We ran PET-OMat-S (machine-learned potential) on PtSrAs (space group P6₃/mmc) (-1.2% strain applied along the [11̄00] axis) and found that its energy relative to the unstrained cell is 0.758 meV/atom and its uniaxial stress, positive in tension is -0.816 GPa.

When Mg₂SO (space group P4/mmm) (-1% (001) biaxial strain) is calculated with BLYP, the energy relative to the unstrained cell is 1.695 meV/atom and the mean in-plane stress, positive in tension is -2.159 GPa.

We ran SevenNet-0 (machine-learned potential) on rutile VO2 (space group P42/mnm) (+1.6% biaxial strain in the (100) plane, other dimensions held) and found that its energy relative to the unstrained cell is 7.912 meV/atom and its mean in-plane stress, positive in tension is 6.311 GPa.

When Zr2CrSi6 (space group C222) (-3.6% biaxial strain in the (100) plane) is calculated with MACE-MPA-0 (machine-learned potential), the energy relative to the unstrained cell is 45.72 meV/atom and the mean in-plane stress, positive in tension is -14.61 GPa.

When ordered Sc₀.₅Al₀.₅N (space group P4/mmm) (+1.6% (100) biaxial strain) is calculated with PET-OMAD-S+D3(BJ) (machine-learned potential), the energy relative to the unstrained cell is 7.990 meV/atom and the mean in-plane stress, positive in tension is 8.141 GPa.

When Zn₂Cd₃MgO₆ (space group P3m1) (+1.12% [112̄0]/[11̄00] shear strain) is calculated with DFT-PBE, the energy relative to the unstrained cell is 0.156 meV/atom and the shear stress is 0.301 GPa.

When WHfO₅ (space group Pm) (-1% (001) biaxial strain) is calculated with DFT-PBE, the energy relative to the unstrained cell is 2.702 meV/atom and the mean in-plane stress, positive in tension is -3.156 GPa.

When CdTe (cadmium(II) telluride) (-2.4% (001) biaxial strain) is calculated with bond-order (force field), the energy relative to the unstrained cell is 6.077 meV/atom and the mean in-plane stress, positive in tension is -1.205 GPa.

We ran PET-MAD-S 1.6 (machine-learned potential) on ScInO3 (space group R3c) (+1.2% biaxial strain in the (0001) plane) and found that its energy relative to the unstrained cell is 3.800 meV/atom and its mean in-plane stress, positive in tension is 4.074 GPa.

We ran DFT-r2SCAN on PbCa₃ (space group Pm3̄m) ((110) in-plane biaxial strain of +2%, no out-of-plane cell relaxation) and found that its energy relative to the unstrained cell is 5.710 meV/atom and its mean in-plane stress, positive in tension is 1.430 GPa.

We ran PET-MAD-S 1.6 (machine-learned potential) on rutile titanium(IV) oxide (space group P4₂/mnm) ((001) in-plane biaxial strain of +1%, no out-of-plane cell relaxation) and found that its energy relative to the unstrained cell is 2.825 meV/atom and its mean in-plane stress, positive in tension is 4.226 GPa.

When an atomically thin sheet of MoNbS₄ (uniaxial strain of +3% in the sheet plane, transverse to the shortest primitive vector) is calculated with PET-OMAD-S (machine-learned potential), the energy relative to the unstrained cell is 6.772 meV/atom and the uniaxial stress, positive in tension is 2.384 N/m.

When ordered Zr₀.₂₅Ti₀.₇₅O₂ (space group P4̄m2) ((001) in-plane biaxial strain of +2.4%, no out-of-plane cell relaxation) is calculated with PET-MAD-S 1.6+D3(BJ) (machine-learned potential), the energy relative to the unstrained cell is 18.51 meV/atom and the mean in-plane stress, positive in tension is 9.704 GPa.

We ran PET-OMAD-S (machine-learned potential) on PdCu7In4 (space group P-3m1) (-0.5% uniaxial strain along [11-20]) and found that its energy relative to the unstrained cell is -0.528 meV/atom and its uniaxial stress, positive in tension is 1.416 GPa.

When Te (tellurium) (space group Pm3̄m) (+4.5% [110]/[001] shear strain) is calculated with r2SCAN+D3(BJ) (remark: doubtful), the energy relative to the unstrained cell is 1.066 meV/atom.

When half-Heusler BiNiSc (-2.4% (001) biaxial strain) is calculated with DFT-PBEsol, the energy relative to the unstrained cell is 16.02 meV/atom and the mean in-plane stress, positive in tension is -5.586 GPa.